Calculated properties

Ti2Mo2CN (space group Imm2) was studied in PBEsol, where its density of states within about 0.2 eV of the Fermi energy equals 0.739 states/eV per atom.
Within LDA, FeCoNi2B2 (space group Fmm2) is found to have a density of states within about 0.2 eV of the Fermi energy of 0.982 states/eV per atom, a spin polarization ratio near the Fermi energy of -35.39 % and a maximum local spin moment of 1.910 Bohr magnetons.